Q: What does WC give for Sr$_3$In$_3$Ge$_2$TaO$_{14}$ (space group P321, No. 150)?
A: The m$_e$* is 0.39 m_e.

Q: What does PBEsol give for Li$_3$PO$_4$ (space group I-42m, No. 121)?
A: The m$_e$* is 0.61 m_e.

Task: estimate the r2SCAN result for Mg2AsBiO6 (space group R3).
Answer: m$_e$* 0.75 m_e

Q: What does PBEsol give for Pb3O4 (space group Pbam) (-0.5% uniaxial strain along [100])?
A: The m$_e$* is 0.58 m_e.

Q: What does r2SCAN give for Sn$_4$SO$_7$ (space group R3, No. 146)?
A: The m$_e$* is 0.13 m_e.

Task: estimate the vdW-DF3-opt1 result for vacancy-ordered double perovskite Cl6Cs2Pt (+1.6% strain along the [110] axis, no transverse cell relaxation) (remark: doubtful).
Answer: m$_e$* 0.74 m_e

Task: estimate the PBEsol result for ScBiSe$_3$ (space group P-1, No. 2) (keeping the ScBiS$_3$ lattice).
Answer: m$_e$* 1.13 m_e

Q: What does PBEsol+D3 give for C$_6$H$_6$AlIO$_2$ (space group P-1, No. 2) (remark: doubtful)?
A: The m$_e$* is 5.41 m_e.

Q: What does GAM give for C$_6$Br$_4$O$_6$Ru$_2$ (space group C2/m, No. 12) (sheared by +2.4% between the [100] and [010] axes) (remark: doubtful)?
A: The m$_e$* is 3.87 m_e.

Task: estimate the PBEsol result for Ba$_2$La$_2$O$_5$ (space group P2$_1$/c, No. 14) (under biaxial strain of +1.5% in the (001) plane, other dimensions fixed).
Answer: m$_e$* 0.66 m_e

Task: estimate the r2SCAN+rVV10 result for C$_{11}$H$_{12}$FIN$_4$O$_3$ (space group P1, No. 1) (under 1 GPa).
Answer: m$_e$* 1.69 m_e

Q: What does GLLB-SC give for Ne (space group Im-3m, No. 229) (biaxially strained by +2% in the (001) plane)?
A: The m$_e$* is 0.82 m_e.
In experiments on unstrained Ne (solid, Fm-3m), the electron mass is 0.5 m_e (from Wannier series of Xe impurity, impurity exciton spectra).

Task: estimate the LDA result for HgAlNO (space group Pmma, No. 51).
Answer: m$_e$* 0.57 m_e

Task: estimate the PBEsol result for InAl$_5$NAs$_5$ (space group Pmm2, No. 25).
Answer: m$_e$* 0.14 m_e

Task: estimate the rVV10 result for C$_2$H$_7$N$_3$O$_2$ (space group P-1, No. 2) (under 1 GPa).
Answer: m$_e$* 3.10 m_e

Task: estimate the r2SCAN result for Zr$_6$MoWN$_{12}$ (space group Cm, No. 8) (under uniaxial strain of +1.5% in the [010] direction, other dimensions fixed).
Answer: m$_e$* 0.97 m_e

Q: What does AM05 give for KAlTe$_2$ (space group P4$_2$/m, No. 84)?
A: The m$_e$* is 0.74 m_e.

Q: What does r2SCAN give for SrPbMgH6 (space group P3m1)?
A: The m$_e$* is 0.36 m_e.

Q: What does optB88-vdW give for RhBiSe (space group P213) (at 3 GPa) (remark: doubtful: the gap is so narrow that the bands may be inverted)?
A: The m$_e$* is 0.34 m_e.

Task: estimate the PBEsol result for alpha-cristobalite GeO$_2$ (space group P4$_1$2$_1$2, No. 92) (under biaxial strain of +2.4% in the (100) plane, other dimensions fixed).
Answer: m$_e$* 0.46 m_e

Q: What does PBEsol give for NaInAsH (space group P6$_3$mc, No. 186)?
A: The m$_e$* is 0.08 m_e.

Q: What does PBEsol give for Na$_2$CdMnCl$_6$ (space group R3, No. 146)?
A: The m$_e$* is 1.21 m_e.

Task: estimate the r2SCAN+SOC result for CaPb3Ge2O8 (space group C2) (+1% uniaxial strain along [010]).
Answer: m$_e$* 1.24 m_e

Q: What does HLE17 give for CdI2-type HfSe$_2$ (+3% [1-100] uniaxial strain)?
A: The m$_e$* is 0.56 m_e.

Q: What does vdW-DF give for LiSbO$_3$ (space group R-3c, No. 167)?
A: The m$_e$* is 0.52 m_e.

Task: estimate the WC result for ordered Cd$_{0.5}$Mg$_{0.5}$S (space group I-42d, No. 122).
Answer: m$_e$* 0.20 m_e

Q: What does LMBJ give for KLiCdSe2 (space group C2/m)?
A: The m$_e$* is 0.35 m_e.

Task: estimate the HSE06 result for Sc2GeO4 (space group Fd-3m).
Answer: m$_e$* 0.95 m_e

Task: estimate the vdW-DF-cx result for Ti$_4$IrRh$_3$As$_4$ (space group P-43m, No. 215).
Answer: m$_e$* 0.62 m_e

Q: What does r2SCAN give for B$_6$As$_5$Sb (space group Pm, No. 6) (biaxially strained by -1% in the (100) plane)?
A: The m$_e$* is 0.29 m_e.

Q: What does LDA give for ordered Ge$_{0.125}$Si$_{0.875}$ (space group Cm, No. 8) (biaxially strained by -0.8% in the (010) plane)?
A: The m$_e$* is 0.26 m_e.

Task: estimate the WC result for InAl$_5$AsSb$_5$ (space group P3m1, No. 156).
Answer: m$_e$* 0.06 m_e